DFT-r2SCAN run on sapphire (aluminium oxide), H substituting for O (H_O), charge state -2, 1 unpaired electron, off-center H, resembling a vacancy-interstitial pair finished: distance from H to O (the 2nd nearest O among the neighbors of H and of its starting site) = 2.18 Å, stretching force constant between H and O (the 2nd nearest O among the neighbors of H and of its starting site) = 3.3 eV/Å², distance from H to O (the 3rd nearest O among the neighbors of H and of its starting site) = 2.32 Å, stretching force constant between H and O (the 3rd nearest O among the neighbors of H and of its starting site) = 1.9 eV/Å², distance from H to Al (the 3rd nearest Al among the neighbors of H and of its starting site) = 2.49 Å, stretching force constant between H and Al (the 3rd nearest Al among the neighbors of H and of its starting site) = 0.1 eV/Å²